MS-B86bl gives Sc_W (next to 6 Se) in trigonal TaWSSe3 (P3m1) (sublattice concentration 1/6) (remark: doubtful: it includes the strain energy of another functional's geometry) a substitution energy of -0.7 eV.

r2SCAN meta-GGA gives a (10-11) slab of rhombohedral CoPd (R-3m) (film thickness 9.1 Å) a work function φ of 4.7 eV.

HSE06 hybrid DFT predicts that a (110) slab of tetragonal ordered Zr0.5Ti0.5Pd (P4/mmm) (film thickness 6.5 Å) has a work function φ of 3.8 eV.

r2SCAN meta-GGA gives a (11-20) slab of trigonal Ti2CoNi2Si4 (P3m1) (film thickness 3.8 Å) a calculated band gap of 0.0 eV.

optB88-vdW gives F_O in cubic iridium(IV) oxide (IrO2) (Pa-3) (12.5% F-doped) an electronic density of states near the Fermi level (within about 0.4 eV) of 0.578 states/eV per atom.

TASK predicts that Ru_Ta (6-fold site) in orthorhombic LiSrHTa2O7 (Ama2) (25% Ru-doped) (remark: doubtful: differences from other cells or methods may come from unequal k-meshes, smearings or other settings) has a largest on-site spin moment of 2.076 Bohr magnetons.

SCAN+rVV10 gives Cl_Se (site 2 of 2) in orthorhombic ordered ZnSe0.5Te0.5 (Pmm2) (sublattice concentration 1/6) (remark: doubtful: it includes the strain energy of another functional's geometry) a substitution energy of 1.3 eV.

HISS predicts that a (110) slab of tetragonal Y5NiAu4 (P4/mmm) (film thickness 7.5 Å) has an electronic density of states near the Fermi level (within about 0.2 eV) of 0.656 states/eV per atom.

r2SCAN meta-GGA gives a (11-20) slab of trigonal SrMgCu2Ga2 (P-3m1) (film thickness 6.4 Å) a specific surface energy of 1.0 J m-2.

r2SCAN meta-GGA predicts that the (101) surface of Ti4WGe3 (I4/mcm) (11.3 Å film) has a mean nearest-neighbour distance of 2.594 Å, an extent of the slab's atomic coordinates along the surface normal of 10.07 Å and a minimum nearest-neighbour distance of 2.512 Å.

DFT (PBEsol) predicts that Au substituting for Co in CoPd3Si4 (Pm) (1 in 4) has an electronic density of states near the Fermi level (within about 0.4 eV) of 0.279 states/eV per atom.

BEEF-vdW gives Si_Ga in tetragonal HfGaAl (P4/nmm) (sublattice concentration 1/8) an electronic density of states near the Fermi level (within about 0.4 eV) of 0.414 states/eV per atom.